Computed values

ordered Hf$_{0.75}$Zr$_{0.25}$Fe (space group I4/mmm, #139), I4/mmm atomic arrangement with 50% mixed pairs by LAK (remark: doubtful: it includes the strain energy of another functional's geometry) -> formation energy 0.10 eV per atom
tellurium disulfide (TeS$_2$) (space group P2$_1$2$_1$2$_1$, #19) by r²SCAN (remark: doubtful: it includes the strain energy of another functional's geometry) -> formation energy 0.11 eV per atom